With SevenNet-0 (machine-learned potential), we obtain for Ni₃PtGe₂Si₂ (space group No. 38) a G_Hill of 26.14 GPa, a polycrystalline Young's modulus (Hill) of 74.35 GPa, a VRH Poisson's ratio of 0.422, a polycrystalline longitudinal elastic wave velocity v_l of 4.657 km/s, a polycrystalline transverse sound velocity of 1.710 km/s and a θ_D^el of 244.0 K.
Calculations on CsCl-type CoSi (space group Pm-3m) with r2SCAN yield an atomic volume of 10.5 A^3/atom.
Calculations on the yttrium rhodium telluride YRhTe (space group No. 216) (-0.8% biaxial strain in the (111) plane) with LDA yield a strain energy per atom of 1.854 meV per atom and a half-trace of the in-plane stress tensor (compression negative) of -1.557 GPa.
With PET-OMAD-S (machine-learned potential), we obtain for AgPdSn (space group R-3m) an atomic volume of 19.8 A^3/atom.
With r2SCANh, we obtain for TiSiO₄ (space group No. 216) a theoretical lowest direct bandgap of 5.840 eV.
Calculations on ordered Sr₀.₅Ca₀.₅I₂ (space group No. 10) (+2% biaxial strain in the (100) plane) with r2SCAN+D3(BJ) yield a softest optical mode frequency at q = 0 (negative if unstable) of 35.71 cm^-1.
With vdW-DF-cx, we obtain for SO₂Cl₂ (space group No. 43) (at 2 GPa) a softest optical mode frequency at q = 0 (negative if unstable) of -42.23 cm^-1.
Calculations on ZrScSi₂P₂ (space group No. 99) (on the lattice of ScZrSi2As2) with HSE06 (remark: doubtful) yield an electronic density of states near the Fermi level (within about 0.2 eV) of 0.365 states/eV per atom.
Calculations on ordered Ge₀.₂₅Si₀.₇₅ (space group No. 122) (+1.5% uniaxial strain along [100]) with PBEsol yield an atomic volume of 20.8 A^3/atom.
With LDA, we obtain for CaHe2TiF6 (space group Fm-3m) an atomic volume of 13.3 A^3/atom.
Calculations on AlKSbH (space group No. 160) (-1% biaxial strain in the (0001) plane) with HSE06 yield a theoretical energy gap of 2.36 eV.
Calculations on MoLi₃O₃F₃ (space group No. 146) with PBEsol yield a softest optical mode frequency at q = 0 (negative if unstable) of 153.7 cm^-1, a ⟨ε_∞⟩ of 3.002, a long-wavelength index of refraction (isotropic average) of 1.733 and a signed birefringence (n_ε − n_ω) of -0.138.
Calculations on Si₃CGe₂ (space group No. 119) with PBEsol (remark: doubtful: two programs disagree under PBEsol) yield a softest optical mode frequency at q = 0 (negative if unstable) of 83.58 cm^-1.
Calculations on intermetallic BaCdSn (space group No. 194) with HSE06 yield a softest optical mode frequency at q = 0 (negative if unstable) of 29.89 cm^-1.
Calculations on intermetallic CuInSn (space group No. 186) (on the lattice of AuInSn) with mBEEF yield a theoretical energy gap of 0.00 eV.
With SOGGA11, we obtain for Li2Ni4As3P (space group Amm2) an atomic volume of 15.0 A^3/atom.
With MVS, we obtain for ZnSb2 (space group Immm) (on the lattice of MgSb2) a theoretical energy gap of 0.00 eV.
Calculations on Sc4SnC2Sb (space group P-6m2) with r2SCAN (remark: without LO-TO splitting) yield a highest optical phonon frequency at Γ of 548 cm^-1.
With HSE06, we obtain for Bi₂Al₅As₂Sb (space group No. 160) a theoretical lowest direct bandgap of 0.591 eV and an orientationally averaged effective hole mass (harmonic average) of 0.146 m0.
With CAM-B3LYP, we obtain for ordered GaAs₀.₅Sb₀.₅ (space group No. 8) (+1.5% uniaxial strain along [100]) a theoretical lowest direct bandgap of 2.954 eV. Experiment gives unstrained GaAs0.5Sb0.5 (alloy, F-43m) a band gap of 0.81 eV.
Calculations on the indium phosphide InP (space group No. 87) with LDA yield a theoretical energy gap of 0.00 eV. When InP (F-43m) is measured, the band gap is 1.3 eV (300 K).
With optB88-vdW+SOC, we obtain for Heusler SnCo₂Sc a magnetic moment of 0.26 μ_B/atom. Measurements on it find a saturation moment per atom of 0.255 μB (at 4.2 or 5 K).
With PET-MAD-S 1.6 (machine-learned potential), we obtain for the barium platinum selenide Ba₂PtSe (space group No. 123) (remark: without LO-TO splitting) a highest optical phonon frequency at Γ of 130 cm^-1.
With DD-r2SCANH, we obtain for pyrite-type GeN₂ a theoretical energy gap of 4.09 eV.
With SevenNet-l3i5 (machine-learned potential), we obtain for intermetallic Mg₄Au₃Ga (space group No. 123) an atomic volume of 18.3 A^3/atom.
With PET-OMat-S (machine-learned potential), we obtain for ordered Sn₀.₂Ge₀.₈ (space group No. 74) (+1.2% biaxial strain in the (100) plane) a strain energy per atom of 2.402 meV per atom and a half-trace of the in-plane stress tensor (compression negative) of 1.249 GPa.
With PBEsol, we obtain for GaAlMn₂LaSi (space group No. 99) an electronic density of states near the Fermi level (within about 0.2 eV) of 0.688 states/eV per atom, a degree of spin polarisation around E_F of -58.62 %, a G_Hill of 51.24 GPa, a polycrystalline Young's modulus (Hill) of 131.4 GPa, an elastic modulus C11 of 231.7 GPa and an elastic modulus C12 of 30.42 GPa.
Calculations on Ca3STe2 (space group I4/mmm) with PBEsol yield a static dielectric constant of 17.5.
With r2SCAN+SOC, we obtain for Zr4SiGe7 (space group Cm) a heat of formation of -0.63 eV per atom.
With PBEsol, we obtain for the yttrium gold aluminum silicide Y₃AuAl₃Si₂ (space group No. 189) a theoretical energy gap of 0.00 eV.
Calculations on intermetallic TiIrZnAl (space group No. 216) (-2% uniaxial strain along [111]) with MS0 yield a theoretical energy gap of 0.25 eV.
Calculations on the strontium scandium copper telluride SrScCuTe₃ (space group No. 63) with HSE06 yield a theoretical lowest direct bandgap of 1.251 eV.